Within PBE, Ba2SnTiO6 (Fm-3m) is found to have a calculated lowest direct bandgap of 3.025 eV.